Q: What does DFT (r2SCAN) give for Li2CeBiSe4 (P2/m)?
A: The dNN(Li–Se) is 2.86 Å, the dNN(Bi–Se) is 2.94 Å and the dNN(Ce–Se) is 2.97 Å.

Q: What does DFT (r2SCAN) give for CaLa2Co (#160)?
A: The dNN(La–Co) is 2.74 Å and the dNN(Ca–Ca) is 4.01 Å.

Q: What does r2SCAN+rVV10 give for C12H14IN6O2S (P-1)?
A: The dNN(H–N) is 1.02 Å, the dNN(C–H) is 1.08 Å, the dNN(C–N) is 1.33 Å, the dNN(C–C) is 1.38 Å, the dNN(O–S) is 1.45 Å and the dNN(H–I) is 2.56 Å.

Q: What does r2SCAN+rVV10 give for Na2PaGeTe4 (#10)?
A: The dNN(Ge–Te) is 3.02 Å, the dNN(Pa–Te) is 3.05 Å and the dNN(Na–Te) is 3.20 Å.

Task: estimate the r2SCAN+U+rVV10 result for K2EuCuCl6 (#2).
Answer: dNN(Cu–Cl) 2.37 Å, dNN(Eu–Cl) 2.72 Å and dNN(K–Cl) 3.18 Å

Task: estimate the DFT (r2SCAN) result for BaSr3 (Immm).
Answer: dNN(Ba–Sr) 4.21 Å and dNN(Sr–Sr) 4.21 Å

Q: What does r2SCAN+rVV10 give for Ba5Bi3 (#193)?
A: The dNN(Ba–Bi) is 3.50 Å.

Q: What does r2SCAN+rVV10 give for Ba4AuBiI2 (P2/m)?
A: The dNN(Ba–Au) is 3.33 Å, the dNN(Ba–Bi) is 3.43 Å and the dNN(Ba–I) is 3.62 Å.

Q: What does r2SCAN+U give for KCo(SeO4)2 (#12)?
A: The dNN(Co–O) is 1.96 Å.

Q: What does r2SCAN+rVV10 give for CrAsF (#12)?
A: The dNN(Cr–F) is 1.98 Å and the dNN(Cr–As) is 2.62 Å.

Task: estimate the r2SCAN+rVV10 result for PuNCl (#166).
Answer: dNN(Pu–N) 2.24 Å and dNN(Pu–Cl) 2.86 Å

Task: estimate the r2SCAN+rVV10 result for K2PaSnS4 (#10).
Answer: dNN(Pa–S) 2.71 Å, dNN(Sn–S) 2.90 Å and dNN(K–S) 3.13 Å

Q: What does r2SCAN+rVV10 give for Cs8Br4Cl3 (C2/m)?
A: The dNN(Cs–Cl) is 3.49 Å and the dNN(Cs–Br) is 3.55 Å.

Task: estimate the r2SCAN+rVV10 result for Ba7TeSe5 (#63).
Answer: dNN(Ba–Se) 3.18 Å and dNN(Ba–Te) 3.53 Å

Task: estimate the r2SCAN+rVV10 result for Sr5P2 (#15).
Answer: dNN(Sr–P) 3.07 Å

Task: estimate the r2SCAN+rVV10 result for PuSnBr5 (#2).
Answer: dNN(Sn–Br) 2.74 Å and dNN(Pu–Br) 2.88 Å

Task: estimate the DFT (r2SCAN) result for Ba2Ca3Mg2 (#65).
Answer: dNN(Ca–Mg) 3.41 Å, dNN(Ba–Mg) 3.80 Å and dNN(Ca–Ca) 3.87 Å

Q: What does r2SCAN+rVV10 give for C26H22Cl2IrN6 (P-1)?
A: The dNN(Ir–Cl) is 2.35 Å.

Task: estimate the r2SCAN+rVV10 result for Cs4Pr6OsI13 (#12).
Answer: dNN(Pr–Os) 2.74 Å, dNN(Pr–I) 3.22 Å and dNN(Cs–I) 3.88 Å

Q: What does r2SCAN+rVV10 give for Ba2MgAg (#160)?
A: The dNN(Mg–Ag) is 2.81 Å, the dNN(Ba–Ag) is 3.61 Å and the dNN(Ba–Mg) is 3.61 Å.

Q: What does DFT (r2SCAN) give for Pu2N2Se (#194)?
A: The dNN(Pu–N) is 2.26 Å and the dNN(Pu–Se) is 3.04 Å.

Q: What does r2SCAN+rVV10 give for CsUS2 (R-3m)?
A: The dNN(U–S) is 2.83 Å and the dNN(Cs–S) is 3.48 Å.

Task: estimate the DFT (r2SCAN) result for Ba5Ge2Bi (#140).
Answer: dNN(Ge–Ge) 2.74 Å, dNN(Ba–Ge) 3.42 Å and dNN(Ba–Bi) 3.75 Å

Task: estimate the r2SCAN+U result for Ti2TaO6 (#102).
Answer: dNN(Ti–O) 1.93 Å and dNN(Ta–O) 1.96 Å

Task: estimate the DFT (r2SCAN) result for CaNiN (#131).
Answer: dNN(Ni–N) 1.77 Å and dNN(Ca–N) 2.49 Å

Q: What does DFT (r2SCAN) give for Ca2La2N3 (#12)?
A: The dNN(La–N) is 2.43 Å and the dNN(Ca–N) is 2.48 Å.

Q: What does r2SCAN+rVV10 give for BaIrSi (P4/nmm)?
A: The dNN(Ir–Si) is 2.38 Å and the dNN(Ba–Si) is 3.35 Å.

Q: What does DFT (r2SCAN) give for RbPu2O6 (#2)?
A: The dNN(Pu–O) is 1.88 Å and the dNN(Rb–O) is 3.10 Å.

Q: What does r2SCAN+rVV10 give for Ba2MgCu2 (#166)?
A: The dNN(Mg–Cu) is 2.64 Å and the dNN(Ba–Cu) is 3.06 Å.

Task: estimate the DFT (r2SCAN) result for NiPd7 (#225).
Answer: dNN(Ni–Pd) 2.74 Å and dNN(Pd–Pd) 2.74 Å

Task: estimate the r2SCAN+rVV10 result for BaSrNiIr (#160).
Answer: dNN(Ni–Ir) 2.43 Å, dNN(Sr–Ni) 3.10 Å and dNN(Ba–Ir) 3.19 Å

Task: estimate the r2SCAN+U result for CaCoO(AsO4) (#19).
Answer: dNN(As–O) 1.68 Å, dNN(Co–O) 1.81 Å and dNN(Ca–O) 2.34 Å